Calculated properties

r²SCAN+rVV10 with PBEsol's Born charges and ε∞ run on perovskite-phase BaZrO3 with Sn occupying 2 of the Zr sites in 8 formula units, single stress-free SQS, space group P4/mmm, pseudocubic axes a ≤ b ≤ c, single-domain response at 0 K and constant strain (remark: not checked against measurements; its symmetry isn't settled) finished: c-axis large-signal dielectric constant κ for a ±1 MV/cm field swing = 38.3, ΔP_c at 1 MV/cm = 3.31 μC/cm², stored energy density at 1 MV/cm along the c axis = 1.66 J/cm³
r²SCAN+rVV10 with PBEsol's Born charges and ε∞ run on perovskite-phase BaZrO3 with C occupying 1 of the Zr sites in 8 formula units, stress-free R3m reference state, axes a_pc ≤ b_pc ≤ c_pc, monodomain at 0 K, fixed-strain boundary conditions (remark: not checked against measurements; the cell is polar, so this may be a frozen ferroelectric's response; its symmetry isn't settled) finished: c-axis large-signal dielectric constant κ for a ±1 MV/cm field swing = 45.4, field-induced polarisation along c at 1 MV/cm, stiffer sense = 3.75 μC/cm², U_stored (1 MV/cm, E ∥ c, stiffer polarity) = 1.68 J/cm³, field-induced polarization at 1 MV/cm along c (softer field polarity) = 4.12 μC/cm², capacitive energy density at a c-axis field of 1 MV/cm (dielectrically softer polarity) = 1.97 J/cm³
PBEsol run on rutile TiO2 with 1 Sc for Ti and 1 P for Ti in 16 formula units, lowest arrangement found, stress-free, space group Cm, the ideal rutile cell's axes a ≤ b, single domain at 0 K and fixed strain (remark: the same calculation in r2SCAN+rVV10 missed its lab check; functionals disagree on whether it's polar; seems to include a switch that may be irreversible; the cell is polar, so this may be a frozen ferroelectric's response; undoped rutile TiO2 comes out much too soft) finished: c-axis large-signal dielectric constant κ for a ±1 MV/cm field swing = 296, field-induced polarisation along c at 1 MV/cm, stiffer sense = 18.57 μC/cm², U_stored (1 MV/cm, E ∥ c, stiffer polarity) = 7.74 J/cm³, field-induced polarization at 1 MV/cm along c (softer field polarity) = 33.62 μC/cm², capacitive energy density at a c-axis field of 1 MV/cm (dielectrically softer polarity) = 7.85 J/cm³
LDA run on TiO2 in the rutile structure with Sc on 2 of the Ti sites and 1 O site left vacant in 24 formula units, minimum-energy configuration among those tried, relaxed to σ = 0, SG P1, ideal rutile axes a ≤ b, one domain, 0 K, constant strain (remark: the same calculation in r2SCAN+rVV10 missed its lab check; the cell is polar, so this may be a frozen ferroelectric's response; undoped rutile TiO2 comes out much too soft) finished: c-axis large-signal dielectric constant κ for a ±1 MV/cm field swing = 234, field-induced polarisation along c at 1 MV/cm, stiffer sense = 19.06 μC/cm², U_stored (1 MV/cm, E ∥ c, stiffer polarity) = 8.33 J/cm³, field-induced polarization at 1 MV/cm along c (softer field polarity) = 22.20 μC/cm², capacitive energy density at a c-axis field of 1 MV/cm (dielectrically softer polarity) = 9.85 J/cm³
r²SCAN+rVV10 with PBEsol's Born charges and ε∞ run on layered Ruddlesden-Popper perovskite Sr4Sn3O10, at zero stress, P21/c phase, undistorted RP axes a ≤ b, monodomain, 0 K, strain held fixed (remark: not checked against measurements; the Ruddlesden-Popper cell can't hold tilts that may lower it) finished: effective dielectric constant along the b axis over a ±1 MV/cm field range = 17.3, induced polarization ΔP along b at E = 1 MV/cm = 1.44 μC/cm², stored energy density ∫E dP from 0 to 1 MV/cm along b = 0.72 J/cm³
LDA run on Ruddlesden-Popper Sr4Ti3O10 with 1 La and 1 Na substituting for Sr per 2 formula units, most stable configuration found, fully relaxed (zero stress), space group P1, RP cell axes ordered a ≤ b, single domain, clamped, 0 K (remark: the same calculation in r2SCAN+rVV10 missed its lab check; the Ruddlesden-Popper cell can't hold tilts that may lower it; the cell is polar, so this may be a frozen ferroelectric's response) finished: effective k value along a over ±1 MV/cm = 102, induced polarization along the a axis at 1 MV/cm for the stiffer field polarity = 8.87 μC/cm², energy-storage density W at E = 1 MV/cm (E ∥ a, stiffer sense) = 4.26 J/cm³, P_ind at 1 MV/cm along the more polarizable of +a and −a = 9.00 μC/cm², stored energy density at 1 MV/cm along a (softer field polarity) = 4.34 J/cm³
r²SCAN+rVV10 with PBEsol's Born charges and ε∞ run on (Al, Nb) co-doped BaZrO3 perovskite (1 Al and 1 Nb on Zr sites per 8 f.u.), lowest arrangement found, stress-free, space group Pm-3m, pseudocubic axes a ≤ b ≤ c, single domain at 0 K and fixed strain (remark: not checked against measurements) finished: c-axis large-signal dielectric constant κ for a ±1 MV/cm field swing = 61.0, ΔP_c at 1 MV/cm = 5.32 μC/cm², stored energy density at 1 MV/cm along the c axis = 2.52 J/cm³
r²SCAN+rVV10 with PBEsol's Born charges and ε∞ run on a (111) superlattice of rock-salt MgO and CaO, 3 and 1 cation planes in turn, stress-free, space group R-3m, pseudocubic axes a ≤ b ≤ c, single domain at 0 K and fixed strain (remark: not checked against measurements; r2SCAN+rVV10 misses the rise in permittivity seen in real (Be,Mg)O films) finished: out-of-plane dielectric constant between fields of ±1 MV/cm = 11.4, field-induced out-of-plane polarization at 1 MV/cm = 0.92 μC/cm², stored energy density ∫E dP from 0 to 1 MV/cm normal to the layers = 0.46 J/cm³
LDA run on anatase TiO2 with 1 Sc for Ti and 1 Sb for Ti in 16 formula units, lowest arrangement found, stress-free, space group Pm, the ideal anatase cell's axes a ≤ b, single domain at 0 K and fixed strain (remark: the same calculation in r2SCAN+rVV10 missed its lab check) finished: effective k value along a over ±1 MV/cm = 53.3, induced polarization along the a axis at E = 1 MV/cm = 4.63 μC/cm², dielectric energy density under a field of 1 MV/cm applied along a = 2.27 J/cm³
r²SCAN+rVV10 with PBEsol's Born charges and ε∞ run on anatase-based superlattice with TiO2 and GeO2 layers parallel to the (001) plane, 2/1 cation-layer sequence, relaxed at zero stress, symmetry C2/c, ideal anatase axes, a ≤ b, 0 K single domain, strain frozen (remark: this method missed its lab check) finished: out-of-plane dielectric constant between fields of ±1 MV/cm = 15.7, field-induced out-of-plane polarization at 1 MV/cm = 1.30 μC/cm², stored energy density ∫E dP from 0 to 1 MV/cm normal to the layers = 0.65 J/cm³
PBEsol run on KTaO3 crystallized in a perovskite lattice, (110) film at 0% biaxial strain, space group Pm-3m, pseudocubic axes a ≤ b, single domain at 0 K and fixed strain (remark: the same calculation in r2SCAN+rVV10 missed its lab check; the soft mode is very sensitive to the pseudopotentials) finished: out-of-plane ε_r between E = −1 and +1 MV/cm = 170, electric-field-induced polarisation normal to the film plane at 1 MV/cm = 14.99 μC/cm², electrostatic energy density stored at 1 MV/cm along the film normal = 5.60 J/cm³
LDA run on SrZrO3 (perovskite) with 2 K_Sr and 1 O-site vacancy per 8 f.u., lowest-energy config. found, stress = 0, SG Pm, pseudocubic a ≤ b ≤ c, single domain, 0 K, const. strain (remark: not checked against measurements; the cell is polar, so this may be a frozen ferroelectric's response) finished: effective k value along a over ±1 MV/cm = 32.3, induced polarization along the a axis at 1 MV/cm for the stiffer field polarity = 2.72 μC/cm², energy-storage density W at E = 1 MV/cm (E ∥ a, stiffer sense) = 1.35 J/cm³, P_ind at 1 MV/cm along the more polarizable of +a and −a = 2.81 μC/cm², stored energy density at 1 MV/cm along a (softer field polarity) = 1.42 J/cm³
r²SCAN+rVV10 with PBEsol's Born charges and ε∞ run on anatase-phase TiO2 with 1 Bi substituted for Ti and 1 H inserted interstitially in a cell of 16 formula units, lowest-energy arrangement found, relaxed stress-free, SG Pm, a ≤ b per the ideal anatase lattice, single domain at 0 K with strain fixed (remark: this method missed its lab check) finished: effective dielectric constant along the b axis over a ±1 MV/cm field range = 54.4, induced polarization ΔP along b at E = 1 MV/cm = 4.73 μC/cm², stored energy density ∫E dP from 0 to 1 MV/cm along b = 2.34 J/cm³
r²SCAN+rVV10 with PBEsol's Born charges and ε∞ run on perovskite CaTiO3 with 1 Sc for Ti and 1 interstitial H in 8 formula units, lowest arrangement found, stress-free, space group P1, pseudocubic axes a ≤ b ≤ c, single domain at 0 K and fixed strain (remark: this method missed its lab check; the cell is polar, so this may be a frozen ferroelectric's response; r2SCAN+rVV10 overestimates undoped CaTiO3's permittivity) finished: effective dielectric constant along the b axis over a ±1 MV/cm field range = 100, induced polarisation along the b axis at 1 MV/cm, in the stiffer sense = 8.67 μC/cm², energy storage density at 1 MV/cm along b, in the stiffer direction = 3.58 J/cm³, induced polarization along b at 1 MV/cm for the field polarity with the larger response = 8.86 μC/cm², stored energy density U under an electric field of 1 MV/cm in the more polarizable sense along b = 3.69 J/cm³
LDA run on Sr-deficient perovskite SrHfO3 with 1 Sr-site vacancy and 2 Sr-site Bi per 8 f.u., lowest-energy config. found, stress = 0, SG Pm, pseudocubic a ≤ b ≤ c, single domain, 0 K, const. strain (remark: not checked against measurements; the cell is polar, so this may be a frozen ferroelectric's response) finished: effective k value along a over ±1 MV/cm = 40.8, induced polarization along the a axis at E = 1 MV/cm = 3.52 μC/cm², dielectric energy density under a field of 1 MV/cm applied along a = 1.76 J/cm³
r²SCAN+rVV10 with PBEsol's Born charges and ε∞ run on anatase TiO2:Ga,V (1 Ga and 1 V at Ti sites, 16-formula-unit cell), lowest-energy configuration found, relaxed to zero stress, space group P1, parent anatase axes with a ≤ b, single domain at 0 K and constant strain (remark: this method missed its lab check; the cell is polar, so this may be a frozen ferroelectric's response) finished: effective k value along a over ±1 MV/cm = 54.9, induced polarization along the a axis at 1 MV/cm for the stiffer field polarity = 4.46 μC/cm², energy-storage density W at E = 1 MV/cm (E ∥ a, stiffer sense) = 2.21 J/cm³, P_ind at 1 MV/cm along the more polarizable of +a and −a = 5.09 μC/cm², stored energy density at 1 MV/cm along a (softer field polarity) = 2.68 J/cm³
r²SCAN+rVV10 with PBEsol's Born charges and ε∞ run on Er/Ta co-substituted anatase TiO2 with 1 Er and 1 Ta on the Ti sublattice per 16 f.u., lowest-energy configuration found, relaxed to zero stress, space group P1, parent anatase axes with a ≤ b, single domain at 0 K and constant strain (remark: this method missed its lab check; the cell is polar, so this may be a frozen ferroelectric's response) finished: effective dielectric constant along the b axis over a ±1 MV/cm field range = 61.7, induced polarisation along the b axis at 1 MV/cm, in the stiffer sense = 5.35 μC/cm², energy storage density at 1 MV/cm along b, in the stiffer direction = 2.65 J/cm³, induced polarization along b at 1 MV/cm for the field polarity with the larger response = 5.40 μC/cm², stored energy density U under an electric field of 1 MV/cm in the more polarizable sense along b = 2.67 J/cm³
r²SCAN+rVV10 with PBEsol's Born charges and ε∞ run on Ruddlesden-Popper Ca4Zr3O10, (001) film at +2% biaxial strain, space group Pc, the ideal Ruddlesden-Popper cell's axes a ≤ b, single domain at 0 K and fixed strain (remark: not checked against measurements; the Ruddlesden-Popper cell can't hold tilts that may lower it) finished: out-of-plane ε_r between E = −1 and +1 MV/cm = 22.2, P_ind normal to the film (E = 1 MV/cm, stiffer sense) = 1.85 μC/cm², stored energy density U (E = 1 MV/cm, out of plane, stiffer polarity) = 0.92 J/cm³